First-principles data

r2SCAN meta-GGA gives NiZrF6 in R-3 a highest spin magnetic moment among all atomic sites of 1.782 Bohr magnetons.
r2SCAN+rVV10 predicts that Sr2MnZnO2S2 in Cm has a highest spin magnetic moment among all atomic sites of 3.886 Bohr magnetons.
GGA-PBEsol predicts that Ni2ZrSnO6 in R3 (remark: not the ground state) has a highest spin magnetic moment among all atomic sites of 1.560 Bohr magnetons.
r2SCAN meta-GGA gives the v_H (q = 0) defect in heterogenite (CoHO2) in No. 166 (supercell size: 64 atoms) (remark: doubtful: the cell's symmetry or starting geometry may have kept it from a lower structure) a highest spin magnetic moment among all atomic sites of 0.158 Bohr magnetons.
DFT-LDA gives MoTe4V in No. 164 (remark: doubtful: the moment doesn't fit the electron count, so bands are partly filled on this k-mesh) a highest spin magnetic moment among all atomic sites of 1.211 Bohr magnetons.
r2SCAN meta-GGA predicts that the v_Mg (q = 0) defect (site 1 of 3) in Mg5O8Zn3 in No. 22 (supercell size: 32 atoms) has a highest spin magnetic moment among all atomic sites of 0.269 Bohr magnetons.
LDA (VWN) predicts that a (001) film of Tm (about 8 Å thick, with Y for the outermost Tm) has a highest spin magnetic moment among all atomic sites of 1.199 Bohr magnetons.
HSE06 hybrid DFT predicts that the (11-20) O4PuSr surface in No. 166 (3.9 Å thick layer) has a highest spin magnetic moment among all atomic sites of 2.017 Bohr magnetons.